r2SCAN meta-GGA run on Hg2SnSiP4 (Aem2) finished: energy relative to the I-4 ordering = 25.66 meV per atom
DFT (PBEsol) run on ordered Si0.5Ge0.5S2 (P2221) finished: energy relative to the I-4 ordering = 3.212 meV per atom
HSE12s run on Li2BeSiTe4 (Fmm2) (remark: doubtful: it includes the strain energy of another functional's geometry) finished: energy relative to the I-4 ordering = 48.97 meV per atom
SCAN+rVV10 run on CaMgPb2P4 (Aem2) (remark: doubtful: it includes the strain energy of another functional's geometry) finished: energy relative to the I-4 ordering = 18.91 meV per atom
DFT (PBEsol) run on Li2InBS4 (Fmm2) finished: energy relative to the I-4 ordering = 23.26 meV per atom
HSE06 hybrid DFT run on BeCu2SnSe4 (Aem2) (remark: doubtful: it includes the strain energy of another functional's geometry) finished: energy relative to the I-4 ordering = 88.38 meV per atom
r2SCAN meta-GGA run on Li2ZnGeS4 (Fmm2) (remark: doubtful: it includes the strain energy of another functional's geometry) finished: energy relative to the I-4 ordering = 20.22 meV per atom
HSE06 hybrid DFT run on BiGa2AlN4 (Ama2) finished: energy relative to the I-4 ordering = 1.183 meV per atom
r2SCAN0 run on MgAl2Se4 (I-42m) (remark: doubtful: it includes the strain energy of another functional's geometry) finished: energy relative to the I-4 ordering = 25.69 meV per atom
HSEsol run on Cd2SnGeP4 (Fmm2) (remark: doubtful: it includes the strain energy of another functional's geometry) finished: energy relative to the I-4 ordering = 46.73 meV per atom
PBEsol+D3 run on MgAg2GeSe4 (Fmm2) (remark: doubtful: it includes the strain energy of another functional's geometry) finished: energy relative to the I-4 ordering = 13.42 meV per atom
r2SCAN meta-GGA run on LiCuAlGaSe4 (Aem2) (remark: doubtful: it includes the strain energy of another functional's geometry) finished: energy relative to the I-4 ordering = -0.563 meV per atom